First-principles data

According to DFT (PBEsol), Cu (space group Fm-3m) (remark: doubtful) has an elastic constant C11 of 206.3 GPa, a Poisson's ratio (Hill average) of 0.341 and a longitudinal speed of sound in a polycrystal of 5.130 km/s. Experimentally, it has a C11 of 170 GPa (fcc), a Poisson's ratio of 0.343 (rolled) and a longitudinal speed of sound of 4800 m/s (298 K, approximate typical value).

At the PET-OMat-S (machine-learned potential) level, LiGa2Sn (space group Fm-3m) (remark: doubtful: the cell is unstable against strain in DFT) shows an elastic constant C11 of 23.56 GPa, an elastic constant C12 of 45.79 GPa and an elastic constant C44 of -4.45 GPa.

At the PET-OMat-S (machine-learned potential) level, Ni2AgSi (space group Fm-3m) shows an elastic constant C11 of 167.1 GPa, an elastic constant C12 of 167.9 GPa and an elastic constant C44 of -14.22 GPa.

According to PET-OMat-S+D3(BJ) (machine-learned potential), YPS4 (space group I-4) (fixed InPS4 cell) has an elastic constant C11 of 49.78 GPa, an elastic constant C12 of 32.89 GPa, an elastic constant C13 of 30.78 GPa, an elastic constant C33 of 19.31 GPa and an elastic constant C44 of -2.57 GPa.

At the EAM (force field) level, TiCoCu2 (space group P4mm) (remark: doubtful: it relaxed to a cell whose proportions differ from the given one's by over 8%) shows an elastic constant C11 of 111.1 GPa, an elastic constant C12 of 118.7 GPa, an elastic constant C13 of 102.7 GPa, an elastic constant C33 of 125.2 GPa and an elastic constant C44 of 81.18 GPa.

According to rev-vdW-DF2, Ge2STe (space group R3m) (+0.75% biaxial strain in the (0001) plane) has an elastic constant C11 of 93.74 GPa, an elastic constant C12 of 28.32 GPa, an elastic constant C13 of 23.16 GPa, an elastic constant C33 of 40.18 GPa and an elastic constant C44 of 20.90 GPa.

At the DFT (PBEsol) level, AgIn (space group P-3m1) (remark: doubtful: the cell is unstable against strain in DFT) shows an elastic constant C11 of 73.97 GPa, an elastic constant C12 of 63.02 GPa, an elastic constant C13 of 61.64 GPa, an elastic constant C33 of 107.3 GPa and an elastic constant C44 of -21.93 GPa.

According to DFT (PBEsol), rhombohedral Ba2BiTaO6 (remark: doubtful: the cell is unstable against strain in DFT) has an elastic constant C11 of 71.27 GPa, an elastic constant C12 of 259.2 GPa, an elastic constant C13 of 94.51 GPa, an elastic constant C33 of 183.8 GPa and an elastic constant C44 of -148.6 GPa.